First-principles data

With r²SCAN+U, scaled to measurement, we obtain for Be2Cl6Mg in Fdd2 an E_em(Mn²⁺) from r²SCAN+U of 1.96 eV. Calculations on clinopyroxene CaGe2O6Zn in C2/c with r²SCAN+U, scaled to measurement yield an E_em(Mn²⁺) from r²SCAN+U of 1.84 eV. With r²SCAN+U, scaled to measurement, we obtain for Mg4Se3Te in R3m an E_em(Mn²⁺) from r²SCAN+U of 2.39 eV. Calculations on AgMgNaO4Si in Pc with r²SCAN+U, scaled to measurement yield an E_em(Mn²⁺) from r²SCAN+U of 2.45 eV. Calculations on CaGeO3 in I41/a with r²SCAN+U, scaled to measurement yield an E_em(Mn²⁺) from r²SCAN+U of 1.95 eV. Calculations on F6MgZr in R-3 with r²SCAN+U, scaled to measurement yield an E_em(Mn²⁺) from r²SCAN+U of 2.10 eV. Calculations on CaCl4Cs2 in Pbam with r²SCAN+U, scaled to measurement yield an E_em(Mn²⁺) from r²SCAN+U of 2.00 eV. With r²SCAN+U, scaled to measurement, we obtain for C2MgO6Sn in R-3 an E_em(Mn²⁺) from r²SCAN+U of 1.78 eV. With r²SCAN+U, scaled to measurement, we obtain for CaLu2O4 in P4122 an E_em(Mn²⁺) from r²SCAN+U of 1.94 eV. Calculations on MgO5Te2 in P42/nbc (ion: Mn2+) with r²SCAN+U, scaled to measurement yield an E_em(Mn²⁺) from r²SCAN+U of 1.66 eV. Calculations on CaMgO6PbTe in P21 with r²SCAN+U, scaled to measurement yield an E_em(Mn²⁺) from r²SCAN+U of 1.99 eV. Calculations on olivine-type CaGaO4Y with r²SCAN+U, scaled to measurement yield an E_em(Mn²⁺) from r²SCAN+U of 1.78 eV. Calculations on CaPbMgI6 in P312 (ion: Mn2+) with r²SCAN+U, scaled to measurement yield an E_em(Mn²⁺) from r²SCAN+U of 1.92 eV. Calculations on F8Sb2Zn in C2/m with r²SCAN+U, scaled to measurement yield an E_em(Mn²⁺) from r²SCAN+U of 2.10 eV. With r²SCAN+U, scaled to measurement, we obtain for CaF8Li2Zr in I-4 (ion: Mn2+) an E_em(Mn²⁺) from r²SCAN+U of 2.50 eV. Calculations on CuLuMg3S5 in Cmcm (ion: Mn2+) with r²SCAN+U, scaled to measurement yield an E_em(Mn²⁺) from r²SCAN+U of 1.76 eV. Calculations on F7KMgZr in Cmcm with r²SCAN+U, scaled to measurement yield an E_em(Mn²⁺) from r²SCAN+U of 2.15 eV. With r²SCAN+U, scaled to measurement, we obtain for BeCaCdF4O4S in Pmma an E_em(Mn²⁺) from r²SCAN+U of 2.07 eV. Calculations on CaO2 in I4/mcm with r²SCAN+U, scaled to measurement (remark: relaxed in a mixed state, so perhaps too high) yield an E_em(Mn²⁺) from r²SCAN+U of 2.31 eV. Calculations on Mg2O3Zn in Cmc21 with r²SCAN+U, scaled to measurement yield an E_em(Mn²⁺) from r²SCAN+U of 2.41 eV. Calculations on CaHfO5Si in C2/c with r²SCAN+U, scaled to measurement yield an E_em(Mn²⁺) from r²SCAN+U of 1.99 eV. With r²SCAN+U, scaled to measurement, we obtain for Ca3F16Mg5 in P21/c an E_em(Mn²⁺) from r²SCAN+U of 2.12 eV. Calculations on F2Mg in Fd-3m with r²SCAN+U, scaled to measurement yield an E_em(Mn²⁺) from r²SCAN+U of 2.38 eV. With r²SCAN+U, scaled to measurement, we obtain for CsMgPO4 in Pnma an E_em(Mn²⁺) from r²SCAN+U of 2.02 eV. With r²SCAN+U, scaled to measurement, we obtain for CsMgO4SnTl in R3 (ion: Mn2+) an E_em(Mn²⁺) from r²SCAN+U of 2.42 eV. With r²SCAN+U, scaled to measurement, we obtain for CdMg2S3 in P-3m1 an E_em(Mn²⁺) from r²SCAN+U of 1.84 eV. With r²SCAN+U, scaled to measurement, we obtain for O4SSr in I41/amd (remark: relaxed in a mixed state, so perhaps too high) an E_em(Mn²⁺) from r²SCAN+U of 2.27 eV. With r²SCAN+U, scaled to measurement, we obtain for Al6MgO10 in Cm an E_em(Mn²⁺) from r²SCAN+U of 2.38 eV. With r²SCAN+U, scaled to measurement, we obtain for S3SiZn in C2/m an E_em(Mn²⁺) from r²SCAN+U of 1.91 eV. With r²SCAN+U, scaled to measurement, we obtain for Ca(BF4)2 in P4/nnc an E_em(Mn²⁺) from r²SCAN+U of 2.74 eV. With r²SCAN+U, scaled to measurement, we obtain for Cl5Cs3Zn in I4/mcm an E_em(Mn²⁺) from r²SCAN+U of 2.31 eV. With r²SCAN+U, scaled to measurement, we obtain for AgCdAsS3 in P4322 (ion: Mn2+) an E_em(Mn²⁺) from r²SCAN+U of 1.51 eV.